First-principles data

Compound & Symmetry & Functional & Bulk modulus [GPa] & observed \\
\hline
MgSiO2(OH)2 & Pm, No. 6 & r2SCAN meta-GGA & 153 & - \\
Tl4BaSnTe4 & R-3m & r²SCAN+rVV10 & 27 & - \\
V6ReGe & Pm-3 & r2SCAN meta-GGA & 218 & - \\
Na2H(OH) & Pnma, No. 62 & GGA-PBE & 14 & - \\
KZnAs & P63/mmc & r2SCAN meta-GGA & 36 & - \\
YAP (YAlO3) & - & r2SCAN meta-GGA & 210 & bulk modulus 200.4 GPa \\
RhAuBi4 & Cm, No. 8 & r2SCAN meta-GGA & 53 & - \\
MoCrB4 & P6/mmm, No. 191 & r2SCAN meta-GGA & 267 & - \\